Slip along [001] on the (110) plane of cobalt aluminide in Pm-3m, no. 221 (under 3% compressive strain along the plane's normal, counting the work against that constant stress) was studied in r2SCAN meta-GGA (remark: not checked against measurements), where its unstable stacking-fault energy, relaxed only along the normal equals 2657 mJ/m², its normalized displacement at the GSFE curve maximum, with atoms relaxed only normal to the fault plane equals 0.5 and its ideal shear strength (atoms relaxed only normal to the slip plane) equals 29.54 GPa.
the gas-phase dissociation CH2SiMe3 → SiMe3 + CH2 (parent molecule: trimethylsilylmethyl radical) was studied in ωB97M-V//ωB97X-D3(BJ) (remark: not checked against measurements), where its BDE at 0 K equals 4.43 eV.
the reaction Rh(Me-amd)* → Rh(CH3NC(CH3)NCH2)* + H* on Al/Rh-terminated RhAl(110) (Me-amd: N,N'-dimethylacetamidinate) was studied in harmonic transition-state theory on r2SCAN+rVV10//rev-vdW-DF2 (remark: the same calculation in rev-vdW-DF2 missed its lab check on barriers; the barrier may be too low, as DFT didn't follow the whole path), where its log10(k_1/s⁻¹), forward step, T = 200 °C equals 7.5, its log10(k_1/s⁻¹), forward step, T = 300 °C equals 8.6, its log10(k_1/s⁻¹), forward step, T = 400 °C equals 9.4 and its base-10 logarithm of the per-site reverse rate constant in s⁻¹ at 300 °C and unit coverages equals 5.0.
A Pd interstitial in bixbyite indium sesquioxide was studied in HSE06 hybrid DFT (remark: a lower state may be missing; less sure for a partly filled d or f shell; the host's gap may be too narrow; this method missed its lab check), where its (+3/+4) CTL above the VBM equals 0.57 eV, its (+3/+4) CTL below the CBM equals 2.03 eV, its (+2/+3) CTL above the VBM equals 0.85 eV, its (+2/+3) CTL below the CBM equals 1.75 eV, its (+1/+2) CTL above the VBM equals 1.79 eV and its (+1/+2) CTL below the CBM equals 0.82 eV.
Within r2SCAN-D4//ωB97X-D3(BJ), dissociative electron capture by gaseous GeCl2(OH)2 to give GeCl(OH)2⁻ and atomic chlorine (remark: not checked against measurements) is found to have a thermodynamic threshold energy at 0 K of 0.97 eV.
an isolated Co adatom on one Zn layer pseudomorphic with Cu(111) was studied in DFT (PBEsol) (remark: the same calculation in r2SCAN+rVV10 missed its lab check on metal adatoms; the added element's arrangement is assumed), where its energy change on adsorbing an isolated atom on the surface (negative if bound) equals -3.283 eV.
Within transition-state theory on optB88-vdW//r2SCAN+rVV10, TiCl4 adsorbed on a full inhibitor layer of aniline (bound by aniline → C6H6N* + ½ H2; 1.9 per nm²) on bare (0001) face of ruthenium (1.57 nm² cell) (remark: not checked against measurements; with estimated vibrations) is found to have an Arrhenius parameter E_a of molecular desorption at 250 °C of 2.20 eV, a base-10 logarithm of the rate constant for desorption of the intact molecule in s⁻¹ at 150 °C of -8.7, a base-10 logarithm of the rate constant for desorption of the intact molecule in s⁻¹ at 250 °C of -3.7 and a base-10 logarithm of the rate constant for desorption of the intact molecule in s⁻¹ at 350 °C of -0.3.
An O atom (bonded to 2 In and 1 Zn; 3.83 Å from the defect) at interstitial H (charge +1; as a hydroxyl; nearest metals Zn at 2.3 Å, In at 2.4 Å, In at 2.5 Å, Zn at 2.6 Å and In at 3.0 Å) in a-In–Ga–Zn–O with cation ratio In:Ga:Zn = 5:1:6 was studied in HSE06 on r2SCAN geometries (remark: such values missed their lab check; a learned potential made the glass), where its ¹⁷O C_Q equals 5.28 MHz.